First-principles data

With DFT-PBEsol, we obtain for hcp cobalt in P63/mmc (+2.4% biaxial strain in the (0001) plane) a wavenumber of the lowest-lying optical phonon at the Brillouin zone centre (negative if imaginary) of 157.7 cm⁻¹.
With MACE-MPA-0 (machine-learned potential), we obtain for ordered AlP0.5As0.5 in P-4m2 (on the lattice of Ga2PAs) a wavenumber of the lowest-lying optical phonon at the Brillouin zone centre (negative if imaginary) of 128.9 cm⁻¹.
Calculations on hafnium monosilicide in Cmmm (on the lattice of TiSi) with PET-MAD-S 1.6 (machine-learned potential) yield a wavenumber of the lowest-lying optical phonon at the Brillouin zone centre (negative if imaginary) of 160.1 cm⁻¹.
Calculations on 3R-copper indium oxide with PET-OMAD-S (machine-learned potential) yield a wavenumber of the lowest-lying optical phonon at the Brillouin zone centre (negative if imaginary) of 116.7 cm⁻¹.
With PBE+D3(BJ)-ATM, we obtain for In2GaAlS6 in P-6m2 a wavenumber of the lowest-lying optical phonon at the Brillouin zone centre (negative if imaginary) of -117.8 cm⁻¹.
With MACE-MPA-0 (machine-learned potential), we obtain for Cu2OSe in P-4m2 a wavenumber of the lowest-lying optical phonon at the Brillouin zone centre (negative if imaginary) of 96.16 cm⁻¹.
With MACE-MPA-0+D3(BJ) (machine-learned potential), we obtain for ordered InSe0.5S0.5 in R3m a wavenumber of the lowest-lying optical phonon at the Brillouin zone centre (negative if imaginary) of 50.20 cm⁻¹.
Calculations on ordered ZnSe0.5Te0.5 in P3m1 with Stillinger-Weber (force field) yield a wavenumber of the lowest-lying optical phonon at the Brillouin zone centre (negative if imaginary) of 76.24 cm⁻¹.
Calculations on HfSSe in P3m1 (+4.5% uniaxial strain along [0001]) with PBE+D3(BJ) yield a wavenumber of the lowest-lying optical phonon at the Brillouin zone centre (negative if imaginary) of 105.0 cm⁻¹.
Calculations on La4Mn3CoSi4 in Pmm2 with MACE-MPA-0 (machine-learned potential) yield a wavenumber of the lowest-lying optical phonon at the Brillouin zone centre (negative if imaginary) of 66.48 cm⁻¹.
With DFT (r2SCAN), we obtain for wurtzite boron phosphide (at 5 GPa) a wavenumber of the lowest-lying optical phonon at the Brillouin zone centre (negative if imaginary) of 222.8 cm⁻¹ and a one-third of the trace of the high-frequency dielectric tensor of 8.672. In experiments on BP (zinc-blende, F-43m) at ambient pressure, the electronic permittivity is 8.2.
With PET-MAD-S 1.6 (machine-learned potential), we obtain for Ga2AlAs2Sb in Imm2 a wavenumber of the lowest-lying optical phonon at the Brillouin zone centre (negative if imaginary) of 67.01 cm⁻¹.
With PET-OMat-S (machine-learned potential), we obtain for silver(II) oxide in P42/mmc (+1.5% biaxial strain in the (001) plane, other dimensions held) a wavenumber of the lowest-lying optical phonon at the Brillouin zone centre (negative if imaginary) of 108.0 cm⁻¹.
With DFT-PBE, we obtain for Cu2GeO2 in C2/c a wavenumber of the lowest-lying optical phonon at the Brillouin zone centre (negative if imaginary) of 30.72 cm⁻¹.
Calculations on Ag3BiO3 in R3c with MACE-MPA-0 (machine-learned potential) yield a wavenumber of the lowest-lying optical phonon at the Brillouin zone centre (negative if imaginary) of 30.42 cm⁻¹.
With DFT-PBE, we obtain for SnSiO4 in Cmmm (-1% uniaxial strain along [100]) a wavenumber of the lowest-lying optical phonon at the Brillouin zone centre (negative if imaginary) of 136.8 cm⁻¹ and a one-third of the trace of the high-frequency dielectric tensor of 4.134.